DFT results

GGA-PBEsol predicts that cubic Ni2CuO4 [Fd-3m] (remark: doubtful: it includes the strain energy of another functional's geometry) has an energy of mixing ΔE_mix (reference states: Ni3O4 and Cu3O4, both in space group Fd-3m) of -107.4 meV/atom.